Within r2SCAN on HSE06 geometries, the scandium interstitial (Scᵢ) in Si-I (charge +1, spin 1, about C3v symmetry, nucleus: Si with 4 Si at 2.35 to 2.48 Å and 1 Sc at 2.77 Å, 2.77 Å from the atom with the most spin, mean of 3 alike) (remark: the ground state is unsure) is found to have a ∫(ρ↑ − ρ↓) dV over the atom's Voronoi cell of 0.071 electrons.
Within HSE06, the carbon-vacancy pair (C_Si–V_Si) in zinc blende Si₀.₅Ge₀.₅ (an ordered alloy, charge -1, spin 1/2, about Cs symmetry, nucleus: Ge with 3 Si at 2.41 to 2.44 Å, with the most spin, mean of 2 alike) (remark: the ground state is unsure; may be spin-contaminated) is found to have a ∫(ρ↑ − ρ↓) dV over the atom's Voronoi cell of 0.289 electrons, a s-orbital spin population in the atom's PAW sphere of 0.045 electrons and an integrated p spin density inside the atomic PAW sphere of 0.130 electrons.
A manganese-on-hafnium substitution (Mn_Hf) in m-HfO₂ (charge -2, spin 5/2, about C1 symmetry, nucleus: O with 2 Hf at 1.98 to 1.99 Å and 1 Mn at 2.24 Å, 2.24 Å from the atom with the most spin) was studied in r2SCAN on HSE06 geometries, where its ∫(ρ↑ − ρ↓) dV over the atom's Voronoi cell equals 0.047 electrons.
Interstitial phosphorus (Pᵢ) in zinc blende InP (charge 0, spin 1/2, about Cs symmetry, nucleus: In with 5 P at 2.53 to 2.93 Å, 2.93 Å from the atom with the most spin, mean of 2 alike) was studied in PBEsol on HSE06 geometries, where its ∫(ρ↑ − ρ↓) dV over the atom's Voronoi cell equals 0.020 electrons.
Within PBEsol on HSE06 geometries, the fluorine-vacancy pair (F_N–V_Ga) in wurtzite GaN in P6₃mc (charge 0, spin 1/2, about C1 symmetry, nucleus: F with 3 Ga at 2.06 to 2.11 Å, part of the defect, 3.62 Å from the atom with the most spin) is found to have a ∫(ρ↑ − ρ↓) dV over the atom's Voronoi cell of 0.000 electrons.
Al on Si's site next to a vacancy of C in 4H-SiC in P63mc (4H polytype, charge -2, spin 1/2, on the hexagonal site of Si and the quasi-cubic site of C, about Cs symmetry, nucleus: Si with 4 C at 1.87 to 1.90 Å, 3.13 Å from the atom with the most spin, mean of 2 alike) was studied in PBEsol on HSE06 geometries, where its ∫(ρ↑ − ρ↓) dV over the atom's Voronoi cell equals 0.015 electrons.
Within DD-PBE0 on HSE06 geometries, a silicon-on-hafnium substitution (Si_Hf) in ordered Hf₀.₅Zr₀.₅O₂ in Pc (polar orthorhombic phase, Hf and Zr in alternate (001) planes, charge +1, spin 1/2, about C1 symmetry, nucleus: Hf with 7 O at 2.08 to 2.22 Å, 3.49 Å from the atom with the most spin) is found to have a ∫(ρ↑ − ρ↓) dV over the atom's Voronoi cell of -0.002 electrons.
Within PBEsol on HSE06 geometries, a manganese-on-silicon substitution (Mn_Si) in β-Si₃N₄ (charge -1, spin 2, about Cs symmetry, nucleus: Si with 4 N at 1.70 to 1.74 Å, 2.99 Å from the atom with the most spin) is found to have a ∫(ρ↑ − ρ↓) dV over the atom's Voronoi cell of 0.011 electrons.
The phosphorus-fluorine pair (P_Si–Fᵢ) in low quartz (SiO₂) (charge +1, spin 1/2, about C1 symmetry, nucleus: F with 1 Si at 1.64 Å, part of the defect, 3.49 Å from the atom with the most spin) was studied in r2SCAN on HSE06 geometries (remark: HSE06, which gave the structure, may spread the hole too far), where its ∫(ρ↑ − ρ↓) dV over the atom's Voronoi cell equals 0.012 electrons.
A tin monovacancy (V_Sn) in rutile SnO₂ (charge -2, spin 1, about Ci symmetry, nucleus: Sn with 6 O at 1.97 to 2.11 Å, 3.41 Å from the atom with the most spin, mean of 2 alike) was studied in r2SCAN on HSE06 geometries (remark: this charge is never the stable one), where its ∫(ρ↑ − ρ↓) dV over the atom's Voronoi cell equals 0.000 electrons.
A vacancy of N next to interstitial H in Si2N2O in Cmc21 (charge -1, spin 1/2, about C1 symmetry, nucleus: Si with 1 H at 1.54 Å, 1 O at 1.66 Å and 2 N at 1.78 to 1.81 Å, with the most spin) was studied in r2SCAN on HSE06 geometries (remark: this charge is never the stable one), where its ∫(ρ↑ − ρ↓) dV over the atom's Voronoi cell equals 0.252 electrons.
The iron interstitial (Feᵢ) in sapphire (Al₂O₃) (charge +1, spin 3/2, about Ci symmetry, nucleus: Al with 6 O at 1.84 to 1.97 Å, 3.68 Å from the atom with the most spin, mean of 2 alike) was studied in DD-PBE0 on HSE06 geometries, where its ∫(ρ↑ − ρ↓) dV over the atom's Voronoi cell equals 0.002 electrons.